First-principles data

formula  symmetry  case  method  result  measured
Li2 Nb1 O6 V1  R-3, no. 148  at the lattice parameters of Li2TaNbO6  CHGNet 0.3.0 (machine-learned potential)  G_VRH 56.79 GPa; VRH Young's modulus 126.9 GPa; second-order elastic constant C11 140.7 GPa; second-order elastic constant C12 15.90 GPa; second-order elastic constant C13 26.25 GPa; second-order elastic constant C33 87.17 GPa  -
Cd4 Hg1 S5  P6_3mc, no. 186  -  PET-OMAD-S (machine-learned potential)  G_VRH 15.93 GPa; VRH Young's modulus 43.91 GPa; total energy with respect to the P3m1 configuration with 20% unlike-atom pairs -0.054 meV per atom  -
As2 Ga3 Sb1  P3m1, no. 156  -  PET-OMat-S (machine-learned potential)  G_VRH 32.92 GPa; VRH Young's modulus 81.66 GPa; second-order elastic constant C11 99.51 GPa; second-order elastic constant C12 30.69 GPa; second-order elastic constant C13 25.17 GPa; second-order elastic constant C33 110.4 GPa  -
wurtzite InSb  -  -  DFT-r2SCAN  G_VRH 21.31 GPa; VRH Young's modulus 54.61 GPa; second-order elastic constant C11 74.25 GPa; second-order elastic constant C12 30.95 GPa; second-order elastic constant C13 19.57 GPa; second-order elastic constant C33 86.45 GPa  InSb (zincblende, F-43m): shear modulus 24.2 GPa (isotropic polycrystal average), Young's modulus 61.9 GPa (isotropic polycrystal average)